vdW-DF-cx gives orthorhombic Fe2Co3Ga in Cmmm a magnetic moment of 1.6 μB per atom.